First-principles data

H4CoO2BrCl (space group Cm), ferromagnetic (110) planes stacked antiferromagnetically
functional: GGA-PBE
calculated band gap: 0.61 eV

dilithium oxide (Li2O) (space group Pn-3m)
functional: HSE03
calculated band gap: 4.12 eV
expt.: Li2O (Fm-3m): band gap = 8.0 eV (single crystal)

zinc telluride (ZnTe) (space group P6_3mc), under uniaxial strain of +1% in the [0001] direction
functional: r2SCANh
calculated band gap: 2.46 eV
expt.: unstrained ZnTe (F-43m): band gap = 2.3 eV (bulk)

zirconium orthogermanate (ZrGeO4) (space group P-4m2)
functional: HSE
calculated band gap: 2.38 eV

SnSrHf2O6 (space group P4/mmm)
functional: r²SCAN
calculated band gap: 3.07 eV

Sn2GeSi (space group C2/m)
functional: vdW-DF-cx
calculated band gap: 0.00 eV

CoAl2Ru (space group Fm-3m)
functional: r²SCAN
calculated band gap: 0.00 eV

Al4B4P5As3 (space group P3m1)
functional: HSE
calculated band gap: 0.55 eV